[r²SCAN+D3(BJ)-ATM] La3Pt2Ge4 (C2/m), (010) surface, 6.5 Å film: workfunction = 3.7 eV
[HSE06] Sr3Ti2O6 (I4/mmm), N_O (next to 1 Ti), 8.33% N: DOS within ~0.4 eV of EF = 0.185 states/eV per atom
[PBEsol] Mg2Ga (P63/mmc), (0001) surface, 14.4 Å film: workfunction = 3.8 eV
[r2SCAN] BaWN3 (P1), C_N (site 6 of 6), 16.7% C: lattice parameter along the a axis = 3.782 Å, lattice parameter b = 6.551 Å, cell parameter along the c axis = 6.904 Å, mean shortest interatomic distance from the doping site = 1.346 Å, relative change in mean atomic volume = 1.950 %
[HSE03+SOC] HfTi2C2N (I4mm): calculated bandgap = 0.0 eV
[r2SCAN] CaZnSn (Pnma), (001) surface, 4.0 Å film: average nearest-neighbor distance = 2.798 Å, film thickness t from the outermost nuclear positions = 2.919 Å, minimum interatomic distance = 2.674 Å
[r2SCAN] Au5Zn2Al2 (C2/m), (001) surface, 10.4 Å film: surface energy σ = 0.7 J m⁻²
[HISS] Hf4MoGe3 (C2/c), Zn substituting for Ge (next to 2 Ge and 8 Hf), 1 in 12: DOS within ~0.4 eV of EF = 0.416 states/eV per atom
[r2SCAN] Ba2OHI, (100) film, about 12 Å thick (on the ordered crystal's own axes): conduction band minimum below the vacuum level = 1.1 eV
[LDA] NiAg2Al3 (P-6m2): DOS within ~0.4 eV of EF = 0.312 states/eV per atom
[PET-OMat-S (machine-learned potential)] V7Mo (R-3m), Ti substituting for Mo, 1 in 4: substitutional energy = 0.5 eV
[r2SCAN] La2PdGa10 (I4/mmm): DOS within ~0.4 eV of EF = 0.269 states/eV per atom
[r2SCAN] Ti4SnC2Se (P-6m2): lattice parameter along the a axis = 3.214 Å, cell parameter along the c axis = 12.68 Å
[SCAN+rVV10] MgBe2Zn2S5 (R3m), (11-20) surface, 7.3 Å film: ionisation energy = 6.5 eV
[PBEsol] Ca2ScAg3 (P4/mmm), Cd_Ag (14-fold site), 1 in 12: DOS within ~0.4 eV of EF = 0.737 states/eV per atom
[MS-B86bl] Ti3TaGa2C2 (P3m1), (11-20) surface, 7.6 Å film (remark: doubtful: it includes the strain energy of another functional's geometry): surface energy σ = 2.6 J m⁻²
[HSE06] RbInP (C2/m), (010) surface, 4.2 Å film: ionisation energy = 2.2 eV
[r2SCAN] SnSi2Ge3 (C2/m), (100) surface, 17.2 Å film, hydrogen-capped: conduction band minimum below the vacuum level = 3.8 eV
[MACE-MPA-0 (machine-learned potential)] CrCo3 (P6_3/mmc), (0001) surface, 3.9 Å film: surface energy σ = 2.2 J m⁻²
[PET-OMat-S (machine-learned potential)] SnSi3CGe3 (R3m), (11-20) surface, 5.7 Å film: surface energy σ = 1.0 J m⁻²
[r²SCAN+D3(BJ)-ATM] Cs2IrClBr5 (I4mm), (100) surface, 11.0 Å film: conduction band minimum below the vacuum level = 6.0 eV
[r2SCAN] Ga4NP3 (P3m1), (11-20) surface, 5.5 Å film: average nearest-neighbor distance = 2.160 Å, film thickness t from the outermost nuclear positions = 4.264 Å, minimum interatomic distance = 1.852 Å
[HSE06] PdCu4Sb (F-43m), Li_Cu, 1 in 16: DOS within ~0.4 eV of EF = 0.338 states/eV per atom
[TM] ScAu2Zn2Ga (P-3m1): DOS within ~0.2 eV of EF = 0.372 states/eV per atom
[PBEsol] RbGdTe4 (P4/nbm), (100) surface, 10.1 Å film: average nearest-neighbor distance = 3.002 Å, film thickness t from the outermost nuclear positions = 8.752 Å, minimum interatomic distance = 2.801 Å
[PBEsol] Tl2ZnF4 (I4/mmm), (001) surface, 13.8 Å film: ionisation energy = 6.0 eV
[PBEsol] In3BiTe (P2_1/m): formation energy = -0.1 eV per atom
[r²SCAN+SOC] SrPd3Au2 (P6/mmm), V_Au⁰, 36-atom cell, from the pure elements (remark: doubtful: it includes the strain energy of another functional's geometry): energy of formation = 1.4 eV
[PET-MAD-S 1.6 (machine-learned potential)] Au3InSb2 (I4/mmm): lowest optical phonon frequency at Γ (imaginary shown as negative) = 14.98 1/cm
[r2SCAN] BaAuZnGa2 (I-4m2): formation energy = -0.5 eV per atom
[HSE06] ZrAuZn4 (P6/mmm), Zn_Zr⁰, 36-atom cell: DOS within ~0.4 eV of EF = 0.288 states/eV per atom
[HSE06] TaNi3Al2 (P4/mmm): calculated bandgap = 0.0 eV